Computed values

| formula | space group | system | functional | remark | result |
|---|---|---|---|---|---|
| double perovskite tricalcium tungstate | - | shear strain of +2.25% between the [100] and [010] directions | DFT-PBEsol | - | energy relative to the unstrained cell 1.395 meV/atom; shear stress 1.565 GPa |
| monoclinic Cd$_{2}$HgSeTe$_{2}$ | No. 8 | - | DFT-HSE06 | - | lattice constant a 15.06 Å; lattice constant b 4.550 Å; lattice constant c 6.415 Å; density 6.340 g/cm³; mean distance to the nearest neighbour 2.727 Å; β of the conventional cell 115.2 ° |
| hexagonal Mg$_{3}$Ir$_{2}$PdIn$_{3}$ | No. 189 | - | DFT-r2SCAN | - | density 9.480 g/cm³; mean distance to the nearest neighbour 2.746 Å; lattice constant a 7.615 Å; lattice constant c 3.168 Å; mean distance from the Pd site to its 11 nearest neighbours 2.818 Å |
| ScZrAl | I4mm | - | DFT-PBEsol | - | elastic Debye temperature 392.4 K |
| monoclinic K$_{2}$Na$_{2}$ThS$_{4}$ | No. 12 | - | DFT-PBEsol | - | formation energy -1.48 eV per atom |
| rhombohedral Sc$_{2}$TeS | No. 166 | - | DFT-r2SCAN | doubtful | Drude plasma energy (along c) 1.097 eV; resistivity times mean free path, ρλ (along c) 109.8 10⁻¹⁶ Ω m² |
| Ba2Lu2O5 | P4/mmm | +1.5% biaxial strain in the (001) plane | r2SCAN+D4 | - | energy relative to the unstrained cell 5.851 meV/atom; mean in-plane stress, positive in tension 3.624 GPa |
| rhombohedral GeBiTe$_{3}$ | No. 148 | - | DD-r2SCANH | - | computed smallest direct gap 0.887 eV |